DFT results

HSE06 with spin-orbit coupling, on the junction's k-mesh run on Ca₂Cu₃SbO₆ (R3̄c, No. 167) finished: calculated junction material's electronic gap including spin–orbit effects = 2.78 eV
HSE06 with spin-orbit coupling, on the junction's k-mesh run on delafossite CuInO2 (R-3m) finished: calculated junction material's electronic gap including spin–orbit effects = 1.68 eV
HSE06 with spin-orbit coupling, on the junction's k-mesh run on Cs₂PbO₂ (P1̄, No. 2) finished: calculated junction material's electronic gap including spin–orbit effects = 2.69 eV
HSE06 with spin-orbit coupling, on the junction's k-mesh run on Zn₂VN₃ (Cmc2₁, No. 36) finished: calculated junction material's electronic gap including spin–orbit effects = 2.34 eV
HSE06 with spin-orbit coupling, on the junction's k-mesh run on Sr₂AlSbO₆ (I4/m, No. 87), donors: 5, acceptors: 5, bias: 0.3 finished: calculated junction material's electronic gap including spin–orbit effects = 4.27 eV
HSE06 with spin-orbit coupling, on the junction's k-mesh run on tetragonal SiS₂ finished: calculated junction material's electronic gap including spin–orbit effects = 4.20 eV
HSE06 with spin-orbit coupling, on the junction's k-mesh run on BaSe₃ (Aea2, No. 41) finished: calculated junction material's electronic gap including spin–orbit effects = 1.33 eV
HSE06 with spin-orbit coupling, on the junction's k-mesh run on BiSbSeBr (R-3m) finished: calculated junction material's electronic gap including spin–orbit effects = 0.00 eV
HSE06 with spin-orbit coupling, on the junction's k-mesh run on Rb₂SnO₂ (P1̄, No. 2) finished: calculated junction material's electronic gap including spin–orbit effects = 2.26 eV
HSE06 with spin-orbit coupling, on the junction's k-mesh run on Ga4GeSb2Te (I-42m), donors: 5, acceptors: 5, bias: 0.3 finished: calculated junction material's electronic gap including spin–orbit effects = 0.61 eV
HSE06 with spin-orbit coupling, on the junction's k-mesh run on Rb₅CuO₂S (P4/mmm, No. 123) finished: calculated junction material's electronic gap including spin–orbit effects = 2.33 eV
HSE06 with spin-orbit coupling, on the junction's k-mesh run on kyawthuite (BiSbO4) (C2/c) finished: calculated junction material's electronic gap including spin–orbit effects = 4.13 eV
HSE06 with spin-orbit coupling, on the junction's k-mesh run on AlSiP (R3m, No. 160), plane: (1 0 1), donors: 5, acceptors: 5, bias: 2, permittivity: 27.4 finished: calculated junction material's electronic gap including spin–orbit effects = 1.73 eV
HSE06 with spin-orbit coupling, on the junction's k-mesh run on Sr2AuSb (Fm-3m) finished: calculated junction material's electronic gap including spin–orbit effects = 0.70 eV
HSE06 with spin-orbit coupling, on the junction's k-mesh run on inverse spinel Zn₂SnO₄ (Imma, No. 74) finished: calculated junction material's electronic gap including spin–orbit effects = 2.82 eV
HSE06 with spin-orbit coupling, on the junction's k-mesh run on CuMg₂InS₄ (I4̄2m, No. 121) finished: calculated junction material's electronic gap including spin–orbit effects = 2.39 eV